Cr3Si-type V3Ge
functional: PBEsol
V spin magnetic moment ms: 0.00 Bohr magnetons

Ca2CuO3 (Immm)
functional: HSE06+D3
remark: in its own antiferromagnetic order
net spin moment: 0.00 μB/atom

orthorhombic SbSBr (Pnma)
functional: HSE06, corrected for spin-orbit coupling
E_f: -0.45 eV/atom

Cu2ZnSiS4 (Pmn21)
functional: vdW-DF2
E_f: -0.62 eV/atom